Calculated properties

1. aluminium nitride (P6_3mc, hexagonal), ordered alloy with silicon at a site fraction x = 1/8 on the nitrogen sublattice, wurtzite-type, uncharged Al8N7Si cell in space group P3m1, under pure shear stress along [-12-10] on (10-10), remaining stresses relaxed: RPBE true shear stress (at 21% shear strain) 10.4 GPa, true shear stress (at 24.5% shear strain) 11.2 GPa, true shear stress (at 26.6% shear strain) 11.4 GPa, true shear stress (at 28% shear strain) 11.3 GPa, true shear stress (at 28.4% shear strain) 11.2 GPa